r²SCAN+rVV10 predicts that SnNb₂O₇ in Cc, No. 9 has a mean atomic volume of 12.0 Å³/atom.
r²SCAN+rVV10 gives Au₂VSb in C2/m, No. 12 a largest atom-resolved magnetic moment of 2.15 μB, a J_s of 0.00 T, a magnitude of the spin polarisation P at the Fermi energy of 0.00 % and a FM stabilisation energy against the most favourable competing order of -41 meV per magnetic atom.
r2SCAN meta-GGA gives Ni₃Pd₅Te in Amm2, No. 38 a largest atom-resolved magnetic moment of 1.03 μB, a J_s of 0.00 T, a magnitude of the spin polarisation P at the Fermi energy of 0.00 % and a FM stabilisation energy against the most favourable competing order of -5 meV per magnetic atom.
r²SCAN+rVV10 predicts that Sc₂₄Ru₁₂Cd₅Zn₇ in P4mm, No. 99 has a density ρ of 6.43 g/cm³, an energy relative to competing phases of 25 meV/atom, an atomisation energy per atom of 4.69 eV per atom and an electronic DOS g(E_F) of 0.54 per eV per atom.